Simulation summary

| Crystal | Case | Theory | Remark | Bader charge of the reacting Mo atom at the transition state [e] | Bader charge of the reacting C atom at the transition state [e] | Bader charge of the reacting H atom at the transition state [e] |
|---|---|---|---|---|---|---|
| clean molybdenum (110) surface | reaction Ta(NMe2)5 → TaC8H23N4* + C2H6N* + H* (in which further bonds part too; Ta(NMe2)5 = pentakis(dimethylamido)tantalum), 1.12 nm² cell | r2SCAN+rVV10 | other bonds change too | 0.25 | 0.24 | -0.21 |